Relaxed structures from a DFT study of interstitial C at the coincidence interface of NiAl(110) with Ru(0001)

They can include metastable forms and reference structures, such as a clean host or a free molecule. Learned potentials proposed many of the starting structures, and made any amorphous part.

A slab (Al56CNi56Ru60), relaxed in r2SCAN with the first 31 atoms held:
173
Lattice="0 8.0993 0 -11.4542 -4.0497 0 0 0 33.82" pbc="T T F"
Ru -9.828 -2.691 12.832
Ru -7.493 -1.33 12.831
Ru -9.79 0.003 12.825
Ru -7.493 1.337 12.831
Ru -2.93 1.274 12.824
Ru -9.828 2.698 12.832
Ru -0.677 2.729 12.812
Ru -5.188 2.769 12.822
Ru -7.566 4.053 12.847
Ru -5.188 5.337 12.822
Ru -0.677 5.376 12.812
Ru -2.93 6.832 12.824
Ru -5.289 0.003 12.898
Ru -0.582 0.003 12.871
Ru -2.924 4.053 12.949
Al -11.429 -2.158 15.034
Al -8.602 -2.04 15.035
Al -5.777 -1.868 15.041
Al -5.777 1.874 15.041
Al -8.602 2.047 15.035
Al -11.429 2.165 15.034
Al -2.874 2.255 15.046
Al -2.874 5.851 15.046
Ni -7.287 0.003 15.085
Ni -4.118 0.003 15.106
Ni -1.669 0.003 15.1
Ni -9.928 4.053 15.083
Ni -4.55 4.053 15.07
Ni -1.196 4.053 15.053
Ni -7.091 4.053 15.24
Ni -10.062 0.003 15.262
C -9.793 -2.695 5.442
Ru -8.158 -2.693 6.442
Ru -10.592 -1.264 6.433
Ru -10.589 3.977 6.427
Ru -5.955 -1.339 6.513
Ru -3.669 0.006 6.516
Ru -8.219 0.055 6.52
Ru -10.541 1.351 6.505
Ru -5.948 1.36 6.52
Ru -1.441 1.356 6.522
Ru -8.221 2.656 6.521
Ru -3.664 2.7 6.514
Ru -5.96 4.049 6.519
Ru -1.398 4.061 6.505
Ru -3.688 5.409 6.513
Ru -1.393 6.747 6.513
Ru -9.792 -2.692 8.609
Ru -7.508 -1.343 8.584
Ru -9.792 0 8.569
Ru -5.215 0.006 8.586
Ru -0.628 0.004 8.575
Ru -7.501 1.356 8.591
Ru -2.924 1.356 8.584
Ru -9.795 2.701 8.582
Ru -5.211 2.707 8.599
Ru -0.627 2.701 8.569
Ru -7.508 4.052 8.566
Ru -2.93 4.057 8.589
Ru -5.216 5.402 8.598
Ru -0.63 5.406 8.588
Ru -2.925 6.749 8.585
Ru -8.265 -2.701 10.729
Ru -10.561 -1.337 10.737
Ru -5.97 -1.346 10.728
Ru -8.262 -0.001 10.75
Ru -3.706 0.004 10.703
Ru -10.558 1.343 10.733
Ru -5.967 1.356 10.736
Ru -3.67 2.702 10.745
Ru -10.548 4.052 10.693
Ru -5.997 4.054 10.738
Ru -1.401 4.05 10.676
Ru -3.671 5.404 10.744
Ru -1.388 6.762 10.742
Ru -1.386 1.345 10.757
Ru -8.269 2.709 10.751
Ni -10.041 -2.046 17.092
Ni -7.16 -2.002 17.095
Al -8.6 0.003 17.135
Al -5.716 0.003 17.073
Al -0.038 0.003 17.058
Ni -7.16 2.008 17.096
Ni -4.301 2.037 17.066
Ni -1.449 2.038 17.063
Ni -10.04 2.052 17.095
Al -8.59 4.053 17.119
Al -2.874 4.053 17.076
Ni -4.3 6.068 17.066
Ni -1.45 6.068 17.064
Al -2.879 0.003 17.159
Al -5.722 4.053 17.171
Al -0.025 4.054 17.157
Al -8.601 -2.022 19.129
Al -5.73 -2.019 19.128
Ni -10.037 0.004 19.14
Ni -7.156 0.003 19.115
Ni -4.311 0.003 19.135
Ni -1.437 0.003 19.126
Al -8.601 2.029 19.13
Al -5.73 2.025 19.129
Al -2.873 2.029 19.123
Al -0.018 2.025 19.123
Ni -10.044 4.053 19.103
Ni -7.169 4.053 19.145
Ni -4.289 4.052 19.139
Ni -1.456 4.053 19.136
Al -2.874 6.077 19.123
Al -0.018 6.082 19.124
Ni -10.034 -2.019 21.152
Ni -7.17 -2.025 21.155
Al -8.597 0.003 21.153
Al -5.739 0.003 21.157
Al -2.873 0.003 21.154
Al -0.007 0.003 21.152
Ni -10.035 2.025 21.154
Ni -7.169 2.031 21.156
Ni -4.303 2.027 21.159
Ni -1.442 2.026 21.157
Al -8.608 4.053 21.152
Al -5.734 4.053 21.159
Al -2.872 4.053 21.164
Al -0.014 4.052 21.158
Ni -4.303 6.078 21.16
Ni -1.442 6.079 21.156
Al -8.602 -2.022 23.172
Al -5.738 -2.022 23.175
Ni -10.032 0.003 23.195
Ni -7.17 0.003 23.192
Ni -4.306 0.003 23.192
Ni -1.44 0.003 23.191
Al -8.602 2.027 23.173
Al -5.738 2.028 23.175
Al -2.873 2.027 23.176
Al -0.01 2.027 23.174
Ni -10.033 4.052 23.191
Ni -7.172 4.053 23.194
Ni -4.305 4.053 23.196
Ni -1.441 4.052 23.197
Al -2.873 6.078 23.177
Al -0.01 6.078 23.174
Ni -10.032 -2.021 25.184
Ni -7.17 -2.023 25.184
Al -8.601 0.003 25.212
Al -5.738 0.003 25.212
Al -2.873 0.003 25.21
Al -0.01 0.003 25.212
Ni -10.033 2.027 25.185
Ni -7.17 2.028 25.185
Ni -4.306 2.028 25.184
Ni -1.441 2.028 25.186
Al -8.602 4.053 25.212
Al -5.738 4.053 25.212
Al -2.874 4.053 25.216
Al -0.009 4.053 25.214
Ni -4.306 6.077 25.186
Ni -1.441 6.077 25.185
Ni -10.032 0.003 27.126
Ni -7.171 0.003 27.124
Ni -4.304 0.003 27.124
Ni -1.443 0.003 27.124
Ni -10.033 4.053 27.124
Ni -7.169 4.053 27.125
Ni -4.309 4.053 27.126
Ni -1.44 4.053 27.126
Al -8.601 -2.022 27.307
Al -5.738 -2.021 27.306
Al -8.601 2.028 27.307
Al -5.738 2.027 27.306
Al -2.874 2.028 27.306
Al -0.01 2.027 27.307
Al -2.874 6.077 27.306
Al -0.01 6.078 27.307
